An H atom (neighbours In at 1.94 Å (which has 5 O), In at 2.03 Å (5 O); nearest O at 2.48 and 2.59 Å) at an O vacancy holding one H (charge +1; as H on metal; the missing O was bonded to 4 In; nearest metals In at 2.0 Å, In at 2.1 Å, In at 2.4 Å, In at 2.4 Å and In at 3.7 Å) in In2O3 with an amorphous structure was studied in HSE06 on r²SCAN geometries (remark: such values missed their lab check, which had only other elements; a learned potential made the glass), where its ²H quadrupole coupling constant C_Q equals 0.047 MHz and its quadrupolar asymmetry parameter ηQ equals 0.15. An O atom (bonded to 3 Ga; 2.64 Å from the defect) at an O vacancy holding one H (charge -1; as H on metal; the missing O was bonded to 3 Ga; nearest metals Ga at 1.7 Å, Ga at 1.8 Å, Ga at 2.5 Å, Ga at 3.0 Å and Ga at 3.7 Å) in Ga2O3 with an amorphous structure was studied in r2SCAN (remark: such values missed their lab check; a learned potential made the glass; metals trap two of the electrons, and in HSE06 such forms are almost never as stable as charge +1), where its electric quadrupole coupling constant C_Q of the O-17 nucleus equals 6.87 MHz and its quadrupolar asymmetry parameter ηQ equals 0.31. Within ωB97X-D3(BJ), gaseous AlMe2(SH)⁺ (doublet, cation of: dimethyl(sulfanyl)aluminium) is found to have a distance between the central Al atom and a coordinating C atom of 1.921 Å, a R_Al–S of 2.417 Å, a C–Al–C interatomic angle of 147 ° and a C–Al–S angle of 106 °. the first intermediate of the wet-etch step in which aqueous H3PO4 breaks the Si-N bond of the silicon nitride cluster SiF3-N(SiH3)2 (3 further explicit waters, etchant at 1 mol/L, associative path; at this point: adduct) was studied in B3LYP-D4/C-PCM, where its Si–N distance to the leaving group equals 1.728 Å, its internuclear separation R(Si–O) of the new bond equals 1.696 Å and its entering group–reaction centre–leaving group bond angle equals 122 °. Within HSE06 on r²SCAN geometries, an O atom (bonded to 1 In and 2 Ga; 2.89 Å from the defect) at an O vacancy (charge 0; the missing O was bonded to 2 Ga and 1 Zn; nearest metals Zn at 1.3 Å, Ga at 1.6 Å, Ga at 1.7 Å, Ga at 3.5 Å and In at 3.8 Å) in underdense amorphous InGaZnO4 of density 4.75 g/cm³ (remark: such values missed their lab check; a learned potential made the glass) is found to have an electric quadrupole coupling constant C_Q of the O-17 nucleus of 5.93 MHz. Ti(HCl)(NH2)Cl3(ads) on TiN(100) with N/Ti termination was studied in rev-vdW-DF2, where its Bader charge on the adsorbate (net) equals -0.82 e, its Δφ on adsorption at 1.07 nm² per adsorbate equals 0.56 eV and its highest harmonic wavenumber of the adsorbate equals 3447 1/cm. Within ωB97X-D3(BJ), the transition state of the gas-phase ligand exchange Rh(hfac)(CO)2 + Al(CH3)3 → Rh(CH3)(CO)2 + Al(hfac)(CH3)2 (singlet path, step 1 of 2; hfac: hexafluoroacetylacetonate) is found to have a Rh–O separation for the bond that undergoes scission in the reaction of 2.08 Å, a Mayer bond order of the Rh–O bond broken in the reaction of 0.46, an Al–C separation for the bond that undergoes scission in the reaction of 2.01 Å, a Mayer bond order of the Al–C bond broken in the reaction of 0.88, a d(Rh–C) for the bond formed by the reaction of 2.60 Å and a Rh-C Mayer bond order (bond formed by the reaction) of 0.26. Within PBEsol, silicon atoms randomly occupying zirconium lattice sites in ZrSi (space group Cmcm) (6.2 defects per 100 lattice sites, i.e. 12% of the Zr sublattice) (remark: many defects may have changed form on relaxing; not fully relaxed) is found to have a typical nearest-neighbor distance d(Zr–Zr) of 3.33 Å, a typical shortest Zr–Si distance for each Zr atom of 2.70 Å and a typical nearest-neighbor distance d(Si–Si) of 2.40 Å. Within B2GP-PLYP-D3(BJ)//ωB97X-D3(BJ), the gas-phase dissociation Mo(NMe2)2 → Mo(NMe2) + NMe2 (remark: not checked against measurements) is found to have a BDE(0 K) of 3.32 eV. The removal of one surface atom as GeI(g) on Si0.5Ge0.5(100)-(2×1), with one H on each dimer atom, after replacing 4.9 H per nm² by I (1.23 nm² cell) was studied in rev-vdW-DF2//r²SCAN+rVV10 (remark: not checked against measurements; an upper bound; one random arrangement of the alloy), where its energy required for removal at the least strongly held site found, any ligands being taken from the surface equals 4.22 eV. Within RPA+rSE@PBEsol//r²SCAN+rVV10, BCl3 on the Si(100)-(2×1):H surface, one H on every dimer atom (non-dissociative adsorption, θ = 0.85 nm⁻²) (remark: not checked against measurements) is found to have an electronic adsorption energy ΔE_ads, exothermic negative of -0.27 eV. Within r²SCAN+rVV10//rev-vdW-DF2, the reaction PO* → O* + P* on Co/Si-terminated CoSi(100) (remark: the same calculation in rev-vdW-DF2 missed its lab check; the energy of spin polarization is rev-vdW-DF2's; the slab's lower magnetic state isn't used) is found to have an activation energy from the adsorbed reactant of 0.29 eV. Within HSE06, a-In-Zn-O (In:Zn = 5:1) containing an O_i defect (peroxo species when q = 0, r(O–In) = 2.11, 2.17 Å and, for the partner atom, r(O′–In) = 2.12, 2.16 Å) (remark: a learned potential made the glass; not checked against measurements, and a related check on crystals missed; a single hole may be bound too weakly; one site in one model; includes a lasting rearrangement of the glass; a lower form of another sort isn't counted) is found to have an acceptor level (0/−1) below Ec of -0.40 eV, a double acceptor level (−1/−2) below Ec of 1.28 eV, an acceptor level (0/−1) above Ev of 2.43 eV and a double acceptor level (−1/−2) above Ev of 0.75 eV. Within rev-vdW-DF2, the reaction CH3CNC* → CH2CNC* + H* on Rh(111) is found to have a TS C···H distance (bond cleavage) of 1.54 Å, a modulus of the imaginary harmonic frequency of the transition structure on a rigid slab of 840 1/cm, a q_ads(TS), net Bader charge of -0.51 e and an E_ZPE(TS) − E_ZPE(IS) of -0.14 eV. an isolated pair of neutral Mo and I atoms (lowest electronic state found, classical scattering by the repulsive part of the potential, by centre-of-mass energy) was studied in scalar-relativistic r²SCAN (remark: not checked against measurements), where its momentum-transfer cross section at 100 eV equals 5.69 Å², its momentum-transfer cross section at 300 eV equals 3.56 Å², its momentum-transfer cross section at 1000 eV equals 1.93 Å² and its momentum-transfer cross section at 3000 eV equals 1.05 Å². Within HSE06 ΔSCF on r²SCAN+rVV10 geometries, a surface O atom (bonded to Si, and to Ga of the adsorbate; 0.3 Å below the adsorbate-free surface's top heavy atom) beside the adsorbed product of the step O-GaEt2* + H2O → O-GaEt(OH)* + C2H6 (earlier: GaEt3 binds at O-H and loses Et as C2H6) on α-cristobalite SiO2 (101) with silanol number αOH = 4.9 nm⁻² (single silanols) (0.61 nm⁻² coverage) (remark: its lab check passed, but had no case like this; the product may have lower forms) is found to have an O 1s core-level binding energy (CLBE, from the surface's pre-adsorption vacuum level, aligned to one measured peak) of 536.60 eV and a ΔBE(O 1s) vs. the substrate peak of -1.36 eV.